Calculated properties

| compound | space group | method | mean atomic volume [Å3/atom] |
|---|---|---|---|
| Hf2MnIr | Fm-3m | PBEsol | 16 |
| Cd3STe2 | P-3m1 | PBEsol | 24 |